r²SCAN run on a-InGaZnO (In:Ga:Zn = 4:2:3), O atom (bonded to 1 In and 3 Ga at 1.90 to 2.36 Å), defect-free, quenched sample 3 (remark: such values missed their lab check; a learned potential made the glass) finished: C_Q(¹⁷O) = -2.39 MHz, asymmetry parameter η of the electric field gradient tensor = 0.50
GGA-PBEsol run on La-doped monoclinic Hf0.5Zr0.5O2 (P21/c) with La on 12.5% of cation sites and charge-compensating vacancies on 3.12% of O sites, clamped to the polar phase's (111) plane at +2% biaxial strain, in its own lowest orientation, one quasi-random Hf14Zr14La4O62 cell (remark: not checked against measurements) finished: average clamped static dielectric constant = 21.9, out-of-plane static permittivity at fixed strain, long axis about 55° and twofold axis about 55° from the film normal, with the normal inside the obtuse monoclinic angle = 22.0, tr(ε∞)/3 = 5.17, lowest principal low-frequency permittivity at constant strain, electronic plus ionic = 19.3, ε2^S (static, ε1^S ≤ ε2^S ≤ ε3^S, principal values) = 22.4, maximum principal value of the clamped static dielectric tensor (constant strain) = 24.1
optB88-vdW//r²SCAN+rVV10 run on clean Mo(110), inhibitor layer of butylphosphonic acid (bound by BuPO3H2 → PC4H10O3* + ½ H2), 1.54 nm² cell (remark: r2SCAN+rVV10 missed its lab check on layers' densities and losses) finished: differential reaction energy per molecule between coverages of 0 and 0.7 nm⁻² = -2.94 eV, differential reaction energy per molecule between coverages of 0.7 and 1.3 nm⁻² = -2.96 eV, differential reaction energy per molecule between coverages of 1.3 and 2 nm⁻² = -3.02 eV, differential reaction energy per molecule between coverages of 2 and 2.6 nm⁻² = -3.09 eV, differential reaction energy per molecule between coverages of 2.6 and 3.3 nm⁻² = -3.14 eV, differential reaction energy per molecule between coverages of 3.3 and 3.9 nm⁻² = -3.42 eV
PBEsol (partly with r²SCAN force constants) + T-matrix and Boltzmann transport run on cubic boron nitride, point defect W_B, neutral, 1 unpaired electron, 1e20 defects/cm³ (remark: the same calculation in r2SCAN missed its lab check; leaves out scattering by the defect's spin or reorientation; from a small supercell, whose images affect the defect strongly; the force constants are rough; sensitive to a small gap between the defect's levels) finished: κL (300 K, boundary MFP 20 nm) = 54.9 W m⁻¹ K⁻¹, κL (300 K, boundary MFP 100 nm) = 128 W m⁻¹ K⁻¹, κL (300 K, boundary MFP 1000 nm) = 208 W m⁻¹ K⁻¹